First-principles data

single Si atom on free-standing monolayer h-BN with a four-atom hole (one N and its three neighbours) whose 6 edge atoms are each terminated by one H; r2SCAN+rVV10 (remark: the atom probably desorbs more easily than it passes; assumes that the spin changes freely); ΔZPE of the barrier for passing through the sheet, from the landing site 0.01 eV